Computed values

LAK on r2SCAN geometries predicts that an O atom (bonded to 1 Ga and 2 Zn; 3.91 Å from the defect) at an O vacancy (charge +2; the missing O was bonded to 1 Ga and 3 Zn; nearest metals Ga at 2.1 Å, Zn at 2.7 Å, Zn at 2.8 Å, Zn at 2.9 Å and Ga at 3.2 Å) in a-GaZnO (Ga:Zn = 1:1) (remark: such values missed their lab check; a learned potential made the glass; includes a lasting rearrangement of the glass) has a C_Q (e²qQ/h) of ¹⁷O of 3.83 MHz. LAK on r2SCAN geometries gives a metal with a share of the trapped electrons at interstitial H (charge -1; with two electrons trapped on metals) in InGaZnO4 in a low-density amorphous state at 5.24 g/cm³ (remark: such values missed their lab check; a learned potential made the glass; most sites include a lasting rearrangement of the glass; most sites are probably less stable than at charge +1) an average magnitude of C_Q(⁷¹Ga) over 11 such Ga sites of 23.1 MHz, a smallest absolute ⁷¹Ga NQCC (C_Q) across 11 sites where that atom is Ga of 12.5 MHz, a highest gallium-71 quadrupolar coupling magnitude C_Q across 11 sites where the atom is gallium of 35.7 MHz and a 1σ spread in the absolute ⁷¹Ga quadrupole coupling constant C_Q across 11 sites where the atom is Ga of 8.3 MHz.